Calculated properties

Compound	Case	Method	Remark	Highest filled level relative to the vacuum (on the atom's side) [eV]	Lowest empty level relative to the vacuum (on the atom's side) [eV]
single In adatom on free-standing pristine monolayer 1H-MoS$_{2}$ under 4% biaxial tensile strain	adsorption geometry, 81-atom sheet under periodic boundary conditions	HSE06+rVV10 on r²SCAN+rVV10 geometries	the spin state depends on the k-mesh	-4.85	-4.51
Cd adatom on free-standing 1L 1H-MoSe$_{2}$ with a MoSe6 nanopore (one Mo and all six Se bonded to it absent)	adsorption geometry, 74-atom sheet under periodic boundary conditions	HSE06+rVV10 on r²SCAN+rVV10 geometries	-	-5.66	-5.25
lone Cr atom on unsupported monolayer 1H-MoS$_{2}$ with one S vacancy on the upper face, under 4% in-plane biaxial tension	adsorption from the upper side, 80 sheet atoms per supercell	HSE06+rVV10 on r²SCAN+rVV10 geometries	-	-5.93	-4.85
Nb adatom on freestanding 1H-MoS$_{2}$ (monolayer) with one Mo atom substituted by Re	adsorption geometry, 81-atom sheet under periodic boundary conditions	HSE06+rVV10 on r²SCAN+rVV10 geometries	-	-4.80	-3.86